Computed values

Compound & Symmetry & Method & Remark & Formation energy referenced to the P4/mmm phases of NaAuC$_2$ and KAuC$_2$ [meV atom⁻¹] \\
\hline
Au$_3$C$_6$K$_2$Na & #12 & CAM-B3LYP & doubtful: it includes the strain energy of another functional's geometry & 12.88 \\